At the r²SCAN shifted to the HSE06 gap+SOC level, tetragonal LuOI (lutetium oxyiodide) [P4/nmm, No. 129] shows a n<sub>⊥c</sub> (λ = 589 nm) of 2.29 and a c-axis refractive index at 589 nm of 2.13.
At the r²SCAN+U level, trigonal BaNpTiO<sub>6</sub> [P-31c, No. 163] shows a local magnetic moment on Np of 1.05 Bohr magnetons and a local magnetic moment on O of -0.05 Bohr magnetons.
According to DFT (r2SCAN), Y6CoAs2 [Imm2] has an Y 4d projected DOS at the Fermi level (states/eV per Y atom) of 0.51, a Co 3d projected DOS at the Fermi level (states/eV per Co atom) of 0.32, an As 4s projected DOS at the Fermi level (states/eV per As atom) of 0.009 and an As 4p projected DOS at the Fermi level (states/eV per As atom) of 0.056.
At the DFT (r2SCAN) level, PtAgAu6 [P4/mmm] shows a ρλ figure of merit along the worst transport axis of 15.8 ×10⁻¹⁶ Ω m².
At the DFT (r2SCAN) level, monoclinic TlNiNpS<sub>3</sub> [P2<sub>1</sub>/m, No. 11] shows a net magnetic moment μ of 0.00 μB/atom.
At the DFT (r2SCAN) level, Y2Ni2SiC [Immm] shows an average Bader charge of Y of 1.72 e, an average Bader charge of Ni of -0.67 e, an average Bader charge of Si of -0.46 e and an average Bader charge of C of -1.63 e.
According to DFT (r2SCAN), Fe2Ni9Al [P4/mmm] has a width of the hyperbolic frequency range of 0.00 eV and an interband ε<sub>2</sub> averaged over 800–2500 nm of 47.
According to r²SCAN+rVV10 shifted to the HSE06 gap, orthorhombic K<sub>3</sub>InP<sub>2</sub> [Ibam, No. 72] has a refractive index at 589 nm for light polarized along a of 2.86, a refractive index along the b axis at 589 nm of 2.90 and a c-axis refractive index at 589 nm of 2.97.
According to DFT (r2SCAN), hexagonal Mg<sub>3</sub>RhPt<sub>2</sub>In<sub>3</sub> [P-62m, No. 189] has a bare plasma frequency ω<sub>pl</sub> of 4.73 eV, an rms Fermi velocity ⟨v_F²⟩^(1/2) of 6.71 ×10⁵ m/s, a product of electrical resistivity ρ and carrier mean free path λ of 15.7 ×10⁻¹⁶ Ω m², a lowest free-carrier plasma energy of 3.99 eV, an ω<sub>p</sub>,max of 5.06 eV and a product of bulk resistivity and mean free path (ρ<sub>0λ</sub>) along the optimal axis of 14.8 ×10⁻¹⁶ Ω m².
At the DFT (r2SCAN) level, monoclinic La<sub>6</sub>Pt<sub>5</sub> [C2/m, No. 12] shows a DOS(E<sub>F</sub>) (with SOC) of 0.74 per eV per atom and an atomisation energy per atom including spin-orbit effects of 5.56 eV atom⁻¹.
According to DFT (r2SCAN), rhombohedral Pt<sub>2</sub>CuGe<sub>4</sub> [R-3m, No. 166] has a density of states at the Fermi level of 0.36 per eV per atom.
At the DFT (r2SCAN) level, Sc5RuAg4 [P4/mmm] shows an incompressibility of 98 GPa.